{"formula": "La4InGa2", "sg": "R-3m", "case": "silicon-on-indium substitution (SiIn), 1 in 4", "xc": "r2SCAN", "lattice constant a [Å]": 5.335, "lattice constant c [Å]": 26.00, "mean distance from the doped site to its 14 nearest neighbours [Å]": 3.451, "change in volume per atom [%]": 0.081}
{"formula": "FeCo2NiB4", "sg": "Pm", "xc": "r2SCAN", "lattice constant a [Å]": 3.897, "lattice constant b [Å]": 3.049, "lattice constant c [Å]": 5.138}
{"formula": "BaSc2Pt2", "sg": "I4/mmm", "case": "zirconium-on-scandium substitution (ZrSc), 1 in 10", "xc": "r2SCAN", "lattice constant a [Å]": 4.569, "lattice constant c [Å]": 11.71, "mean distance from the doped site to its 4 nearest neighbours [Å]": 2.696, "change in volume per atom [%]": 0.108}
{"formula": "CaSc2Pt3", "sg": "P4/mmm", "case": "cobalt-on-platinum substitution (CoPt) (14-fold site), 1 in 12", "xc": "r2SCAN", "lattice constant a [Å]": 3.284, "lattice constant c [Å]": 10.33, "mean distance from the doped site to its 14 nearest neighbours [Å]": 2.993, "change in volume per atom [%]": -1.071}
{"formula": "TaCo2Ni", "sg": "I-4m2", "xc": "PBEsol", "lattice constant a [Å]": 3.592, "lattice constant c [Å]": 7.327, "density [g/cm³]": 12.56, "mean distance to the nearest neighbour [Å]": 2.540, "shortest distance between two atoms [Å]": 2.540}
{"formula": "Cs4KCuO2Se", "sg": "P4/mmm", "case": "iodine-on-selenium substitution (ISe), 1 in 4", "xc": "r2SCAN", "lattice constant a [Å]": 5.983, "lattice constant c [Å]": 8.792, "mean distance from the doped site to its 12 nearest neighbours [Å]": 4.116, "change in volume per atom [%]": 1.606}
{"formula": "NbW4Mo", "sg": "Amm2", "xc": "r2SCAN", "lattice constant a [Å]": 4.515, "lattice constant b [Å]": 3.181, "lattice constant c [Å]": 13.49}
{"formula": "wurtzite CdSe", "sg": "P63mc", "xc": "HSE06", "lattice constant a [Å]": 4.348, "lattice constant c [Å]": 7.088, "observed": "a = 4.3 Å (hexagonal, point group 6mm, single crystal)"}